First-principles data

lanthanum magnesium titanate in P2_1/c; the RPA on formation and cohesion (on PBEsol's orbitals) (remark: from hcp Ti); RPA formation energy: -3.47 eV per atom